First-principles data

Nb7C2N5 (Immm), +2% biaxial strain in the (010) plane
functional: DFT-PBEsol
density of electronic states g(E) within roughly 0.4 eV on either side of the Fermi level: 0.429 states/eV per atom
strain-induced change in total energy: 16.48 meV per atom
average in-plane normal stress (+ tensile, − compressive): 12.07 GPa

S2 Ta1 Te2 W1 (P3m1), -3.6% biaxial strain in the (0001) plane
functional: HSE06+D3(BJ)
remark: doubtful: the average over energy may be far from the value at the Fermi level itself, and can even change the other way
density of electronic states g(E) within roughly 0.4 eV on either side of the Fermi level: 0.398 states/eV per atom

Mn3PtN (P-4m2)
functional: DFT-HSE06
density of electronic states g(E) within roughly 0.4 eV on either side of the Fermi level: 0.292 states/eV per atom
maximum atom-resolved spin moment: 3.515 μB

Co6GaAl5 (Cmmm)
functional: DFT-HSE06
density of electronic states g(E) within roughly 0.4 eV on either side of the Fermi level: 0.262 states/eV per atom

Al2 Cu12 Li1 Mg1 (Imm2)
functional: DFT-r2SCAN
density of electronic states g(E) within roughly 0.4 eV on either side of the Fermi level: 0.252 states/eV per atom

Ag1 Cu4 Ga2 Li1 S8 (Amm2), -2% biaxial strain in the (010) plane
functional: DFT-PBEsol
density of electronic states g(E) within roughly 0.4 eV on either side of the Fermi level: 0.602 states/eV per atom
strain-induced change in total energy: 4.491 meV per atom
average in-plane normal stress (+ tensile, − compressive): -1.973 GPa

La3 Pd2 Pt7 (R-3m)
functional: DFT-r2SCAN
density of electronic states g(E) within roughly 0.4 eV on either side of the Fermi level: 0.600 states/eV per atom

perovskite lanthanum titanium trioxide (Pnma), +1.6% uniaxial strain along [001]
functional: TM
density of electronic states g(E) within roughly 0.4 eV on either side of the Fermi level: 0.492 states/eV per atom

Fe1 Tl12 (Im-3)
functional: DFT-r2SCAN
density of electronic states g(E) within roughly 0.4 eV on either side of the Fermi level: 0.658 states/eV per atom
spin polarisation of the electronic states near the Fermi level: -30.39 %
maximum atom-resolved spin moment: 3.282 μB

Co1 Pd1 Rh1 Y4 (P2/m)
functional: DFT-HSE06
density of electronic states g(E) within roughly 0.4 eV on either side of the Fermi level: 0.424 states/eV per atom

Lu2Rh5B4 (Fmmm)
functional: DFT-HSE06
density of electronic states g(E) within roughly 0.4 eV on either side of the Fermi level: 0.231 states/eV per atom

Fe1 Ga1 Ir2 Pd1 Ti2 Zn1 (I2_12_12_1), -1.2% uniaxial strain along [100]
functional: DFT-HSE06
density of electronic states g(E) within roughly 0.4 eV on either side of the Fermi level: 0.313 states/eV per atom
spin polarisation of the electronic states near the Fermi level: 13.42 %
maximum atom-resolved spin moment: 2.617 μB

Au2GeO3 (P21/m)
functional: PBEsol+D3(BJ)
density of electronic states g(E) within roughly 0.4 eV on either side of the Fermi level: 0.160 states/eV per atom

Pt2 S2 Se1 Te1 (P2_1/m), at 0.5 GPa
functional: rev-vdW-DF2
density of electronic states g(E) within roughly 0.4 eV on either side of the Fermi level: 0.291 states/eV per atom

FeTi2S4 (Fd-3m)
functional: DFT-PBEsol
remark: not the ground state
density of electronic states g(E) within roughly 0.4 eV on either side of the Fermi level: 0.842 states/eV per atom
spin polarisation of the electronic states near the Fermi level: -57.78 %
maximum atom-resolved spin moment: 2.429 μB

CuAu3Ag2In4Sn2 (C2)
functional: DFT-r2SCAN
remark: doubtful: a label or description may not fit the structure that was computed
density of electronic states g(E) within roughly 0.4 eV on either side of the Fermi level: 0.391 states/eV per atom
energy relative to the Fmm2 ordering: 1.271 meV per atom

Bi1 Sb1 Y2 Zr2 (Cmcm)
functional: DFT-r2SCAN
density of electronic states g(E) within roughly 0.4 eV on either side of the Fermi level: 0.903 states/eV per atom

Al6 La1 Mn1 (P4/mmm), spins ferromagnetic
functional: DFT-PBEsol
density of electronic states g(E) within roughly 0.4 eV on either side of the Fermi level: 0.533 states/eV per atom
spin polarisation of the electronic states near the Fermi level: -38.76 %
maximum atom-resolved spin moment: 2.320 μB

C14 TiCr2 (P6_3/mmc), -2.25% biaxial strain in the (10-10) plane, other dimensions held
functional: DFT-HSE06
density of electronic states g(E) within roughly 0.4 eV on either side of the Fermi level: 0.421 states/eV per atom
strain-induced change in total energy: 22.42 meV per atom
average in-plane normal stress (+ tensile, − compressive): -12.92 GPa

VNi (Pmma)
functional: MS-B86bl
density of electronic states g(E) within roughly 0.4 eV on either side of the Fermi level: 0.926 states/eV per atom

IrPtRh4Ni2Al8 (Imm2), -4.5% uniaxial strain along [001]
functional: BEEF-vdW
density of electronic states g(E) within roughly 0.4 eV on either side of the Fermi level: 0.370 states/eV per atom

NbVMo4 (P21/m), +2.4% biaxial strain in the (001) plane
functional: DFT-r2SCAN
density of electronic states g(E) within roughly 0.4 eV on either side of the Fermi level: 0.585 states/eV per atom
average in-plane normal stress (+ tensile, − compressive): 8.635 GPa

S5 Ta2 Te3 W2 (P3m1)
functional: r²SCAN+rVV10
density of electronic states g(E) within roughly 0.4 eV on either side of the Fermi level: 0.429 states/eV per atom

C3 Fe6 N2 (R-3m), at 6 GPa
functional: DFT (LDA)
density of electronic states g(E) within roughly 0.4 eV on either side of the Fermi level: 0.765 states/eV per atom